Simulation summary

r²SCAN+rVV10 run on Y-doped rocksalt Al0.75Sc0.25N with 16.7% of the cation sites substituted, stress-free, one quasi-random Al28Sc12Y8N48 cell finished: mean Bader charge on Al atoms = 2.51 e, mean Bader charge on Sc atoms = 1.89 e, mean Bader charge on Y atoms = 1.96 e, mean Bader charge on N atoms = -2.26 e
RPBE-D3//r²SCAN+rVV10 run on HfCl4 molecule adsorbed on an amorphous Si2N2O surface bearing 1.7 NH2, 3.4 OH and 3.4 NH per square nanometer, coverage 0.85 per nm², intact (remark: not checked against measurements; one small patch, and a learned potential made the glass; the surface is metastable, as it has a lower form) finished: adsorbate binding energy Eb (more negative = stronger binding) = -1.48 eV